{"compound": "amorphous InGaZnO4 of low density (4.75 g/cm³)", "system": "O atom (bonded to 1 In and 2 Ga; 3.06 Å from the defect) at an O vacancy (charge 0; the missing O was bonded to 1 In and 2 Ga; nearest metals Ga at 1.5 Å, In at 1.9 Å, Ga at 2.7 Å, Zn at 3.2 Å and Zn at 3.3 Å)", "method": "HSE06 on r2SCAN geometries", "remark": "such values missed their lab check; a learned potential made the glass", "quadrupole coupling C_Q of ¹⁷O [MHz]": 4.46}